Computed values

r2SCAN meta-GGA run on TiZr₂V [F-43m, #216] (remark: doubtful) finished: formation energy = 0.10 eV atom⁻¹
r2SCAN+SOC run on Y4Sc [I4/m] finished: formation energy = 0.07 eV atom⁻¹
rVV10 run on SnGe₃S₄ [P3m1, #156] finished: formation energy = -0.40 eV atom⁻¹
PBEsol+D3 run on HgZn₅Te₆ [C222, #21] (remark: doubtful: it includes the strain energy of another functional's geometry) finished: formation energy = -0.18 eV atom⁻¹
r2SCAN+D3(BJ)-ATM run on YScF₆ [Fm-3m, #225] finished: formation energy = -4.33 eV atom⁻¹
rVV10 run on Sn₂Ge₂Se₃Te [Pm, #6] finished: formation energy = -0.29 eV atom⁻¹
SCAN run on Sc₃RuCu₂ [P4/mmm, #123] (remark: doubtful: it includes the strain energy of another functional's geometry) finished: formation energy = -0.52 eV atom⁻¹
r2SCAN meta-GGA run on Hg₃BeSe₂Te₂ [Pmm2, #25] finished: formation energy = -0.28 eV atom⁻¹
DFT (PBEsol) run on LaYO₃ [P2₁/m, #11] finished: formation energy = -3.58 eV atom⁻¹
DFT-LDA run on La₂C₂N₄ClF [Pm, #6] (remark: doubtful: it includes the strain energy of another functional's geometry) finished: formation energy = -1.65 eV atom⁻¹
DFT-LDA run on WRu3N4 [Pmm2] (remark: doubtful: it includes the strain energy of another functional's geometry) finished: formation energy = -0.19 eV atom⁻¹
r2SCAN meta-GGA run on Mg2Zn3Se5 [I4/mmm] finished: formation energy = -0.89 eV atom⁻¹
DFT-LDA run on HfHgS₂ [P3m1, #156] (remark: doubtful: it includes the strain energy of another functional's geometry) finished: formation energy = -1.18 eV atom⁻¹
r2SCAN meta-GGA run on WInO₄ [P2₁/c, #14] finished: formation energy = -2.01 eV atom⁻¹
DFT (PBEsol) run on Na₂ZnSiS₄ [I-4, #82] finished: formation energy = -0.98 eV atom⁻¹
MACE-MPA-0 (machine-learned potential) run on Hf₃NbN₄ [Pmmm, #47] finished: formation energy = -1.62 eV atom⁻¹